DFT results

## trigonal ZrPt₃S₄Se₄ in P3m1
HSE06+D3(BJ) results
remark: doubtful: the cell and its end members may not have kept one structure
energy of mixing from PtSSe and ZrSSe in the P3m1 structure: 79.11 meV/atom

## trigonal Zr₃PtS₄Se₄ in P3m1
r2SCAN+D3(BJ) results
remark: doubtful: the cell and its end members may not have kept one structure
energy of mixing from PtSSe and ZrSSe in the P3m1 structure: 81.41 meV/atom

## monoclinic ZrPtS₂Se₂ in Pm
HSE06+D3(BJ) results
remark: doubtful: the cell and its end members may not have kept one structure
energy of mixing from PtSSe and ZrSSe in the P3m1 structure: 75.53 meV/atom